Simulation summary

1. amorphous InGaZnO4 of low density (5.24 g/cm³), O atom (bonded to 1 In, 1 Ga and 1 Zn at 1.81 to 2.13 Å), defect-free, quenched sample 2: r2SCAN with semicore states (remark: such values missed their lab check; a learned potential made the glass) ¹⁷O quadrupole coupling constant (C_Q) 6.06 MHz